Computed values

Yb3Ga5O12 [Ia-3d] | r²SCAN | nearest neighbours (Ga–O) 1.84 Å | nearest neighbours (Yb–O) 2.32 Å